First-principles data

formula  symmetry  case  method  remark  result  expt.
CaTaN2  R-3m  (10-10) surface, 9.1 Å film  DFT-HSE06  doubtful: it includes the strain energy of another functional's geometry  surface energy 2.12 J/m2  -
tetragonal disilicon carbide  I41/amd  Ge_C, site fraction 1/10  DFT (LDA)  -  mean density of states in a window of roughly ±0.4 eV centred on E_F 0.155 states/eV per atom  -
MgPb2S3  P-3m1  (10-10) surface, 13.8 Å film  DFT-HSE06  -  E_vac − E_CBM 3.47 eV  -
VO2  Cmcm  -  DFT-r2SCAN  -  theoretical bandgap 0.00 eV  VO2 (monoclinic): band gap 0.7 eV (semiconducting phase below 68 C)
trigonal Ga6LaCa2  P-31m  neutral Vac_Ca, 54-atom cell, chemical potentials of the pure elements  PET-OMat-S (machine-learned potential)  doubtful  ΔE_f 2.80 eV  -
tetragonal BiIn4Te2  I41/amd  Pb_Bi, site fraction 1/4  DFT-HSE06  doubtful  substitution energy 0.07 eV  -
AuAlS2  C2/c  (001) surface, 5.8 Å film  mTASK  -  E_vac − E_CBM 2.43 eV  -
monoclinic Al2In3NP4  Cm  -  BLYP+D3  -  theoretical energy separation between the highest filled and lowest empty states 0.196 eV  -
monoclinic Co2Ge3  C2/c  -  DFT-PBEsol  -  formation enthalpy -0.20 eV atom⁻¹  -
tetragonal Ga5Ni4Ru  P4/mmm  (1 1 0) facet, d_slab = 8.3 Å  r2SCAN+rVV10  -  mean density of states in a window of roughly ±0.2 eV centred on E_F 0.561 states/eV per atom  -
Mg3PtAu2  P4/mmm  (101) surface, 9.1 Å film  rev-vdW-DF2  -  electron work function 4.03 eV  -
cubic Ag3Pt  Pm-3m  Cd_Ag, site fraction 1/24  DFT-PBEsol  doubtful: the k-mesh, or the interpolation on it, may be too coarse  mean density of states in a window of roughly ±0.4 eV centred on E_F 0.311 states/eV per atom  -